Computed values

Formula  Symmetry  Theory  Result
triclinic Bi2Au5F21  #2  HSE  calculated band gap Eg 3.59 eV
tetragonal Sc3Ga4  #139  r²SCAN  reflectivity at 450 nm 50 %; reflectivity at 550 nm 47 %; reflectivity at 633 nm 48 %; reflectivity at 650 nm 49 %
orthorhombic La3Ga3Al2  #63  r²SCAN  DOS(EF) 0.59 per eV per atom
orthorhombic InSn4Te5  #71  r2SCAN+rVV10  400–700 nm absorption cross section per volume of a sphere in water in the small-particle limit 9.0 μm²/μm³; 700–1350 nm absorption cross section per volume of a sphere in water in the small-particle limit 2.0 μm²/μm³